Crystal; Space group; Case; Theory; Remark; Result
2H-phase MoSe2 (P63/mmc) with 1% Cl-for-Se substitution (dopant concentration 3.2×10²⁰ cm⁻³); -; bulk layered material, dopants in the neutral charge state, periodically repeated, pristine-host r2SCAN+rVV10 cell, 3m point symmetry at the dopant site, without SOC; r2SCAN on r2SCAN+rVV10 geometries; "the same calculation in HSE06 missed its lab check; another form is close in energy, and other methods may prefer it"; "optical effective mass along c (undoped host with as many electrons in rigid bands) 0.583 m_e; optical effective mass perpendicular to c (undoped host with as many electrons in rigid bands) 0.670 m_e"
Al7BN8; #8; K replacing Al (K_Al), ordered alloy, Wyckoff position 4b, coordinated by 4 N at an average distance of 1.90 Å; r2SCAN with HSE06 band edges + a polaron self-interaction correction; a lower state may be missing; "zero phonon line (electron capture at charge -1) 2.69 eV; relaxation energy (electron capture at charge -1) 0.79 eV; mean phonon energy (electron capture at charge -1) 81 meV; lower bound on the Huang Rhys factor (electron capture at charge -1) 9.8; classical barrier to nonradiative capture (electron capture at charge -1) 1.14 eV; emission width at 300 K (electron capture at charge -1) 0.62 eV"
hydroxylated monoclinic HfO2(-111) slab carrying 2.3 terminal OH groups, 2.3 bridging OH groups and 2.3 H2O molecules per square nanometer of surface; -; "C atom (in C2H5Zn; bonded to 2 H, C and Zn) of the adsorbed product of the step O-H* + ZnEt2 → O-ZnEt* + C2H6, adsorption density 0.76 nm⁻²"; HSE06 ΔSCF on r2SCAN+rVV10 geometries; "its lab check passed, but had no case like this; the product may have lower forms"; core-level C 1s binding energy (from the vacuum level of the adsorbate-free surface, calibrated to one measured line) 288.54 eV
As dangling bond backed by one each of Al, Ga and In, with an O atom added, near the interface of Al2O3 on As-terminated In0.5Ga0.5As(001); -; 0.8 Å from interface 2 on the In0.5Ga0.5As side, bottom As-terminated In0.5Ga0.5As(001) surface in contact with Al2O3; HSE06; "one site in one model; the passivant also bonds to other atoms"; "net spin moment (charge state -1) 0.00 μB; length of the O atom's shortest bond, to Al (charge state -1) 1.749 Å; intrinsic atomic orbital (IAO) charge of the O atom (charge state -1) -0.81 e"
Zr(NMe2)4 adsorbed on a free monolayer of h-BN; -; coverage 0.74 per nm², intact; r2SCAN+rVV10; -; "shortest nonbonded distance from adsorbate Zr to surface N 3.84 Å; largest change in Zr-N bond length on adsorption 0.014 Å"
bare h-La2O3(0001); -; "surface O atom (bonded to 3 La, and to N of the adsorbate; 0.6 Å above the adsorbate-free surface's top heavy atom) beside reacted NF3 (split into NO (with O from the slab, on La and O) and 3 × F (on La)), adsorption density 0.83 nm⁻²"; PBEsol ΔSCF on r2SCAN+rVV10 geometries; "its lab check passed, but had no case like this; the substrate's O line converged slowly; other products may be lower; a little less sure, as it converged slowly"; core-level O 1s binding-energy shift (relative to the substrate's own line) 3.47 eV
hydrogen interstitial in the subsurface region of Ru(10-10); -; H coverage 14.4 atoms/nm² (10 per cell), most weakly bound atom at its most stable subsurface site within 2.15 Å of the surface, the rest staying adsorbed; rev-vdW-DF2; -; "largest displacement of a host atom (in the cell, from all its H atoms together) 0.18 Å; strain energy of the host lattice (in the cell, from all its H atoms together) 0.42 eV"
a shorted capacitor of wurtzite Al0.86Sc0.14N (0001) between MoSi2(110) electrodes; -; 8 cation planes thick, ordered alloy with zigzag chains of the rarer cation, tetragonal MoSi2 strained to fit the film, abrupt single-domain model; r2SCAN+rVV10; "not checked against measurements; the electrode is strained by up to 7.5%; an electrode reconstructed"; out-of-plane electric field in the film (negative if it opposes the polarization) 1.5 MV/cm